DFT results

When the CTB on (111) in SiC in F-43m (a rotation twin, under 3% tensile strain along the plane's normal, counting the work against that constant stress, repeated every 36 Å) is calculated with HSE06 on r²SCAN geometries (remark: not checked against measurements), the theoretical band gap without the fault is 2.142 eV.